Calculated properties

## NbSe in P-1, no spin
r2SCAN+rVV10 results
calculated density: 7.36 g/cm^3
crystal binding energy relative to isolated atoms: 5.60 eV/atom
electronic density of states at the Fermi level N(EF): 0.475 per eV per atom

## Be8Ni8Cr14UO40 in P2/m
r²SCAN results
E_f: -2.26 eV/atom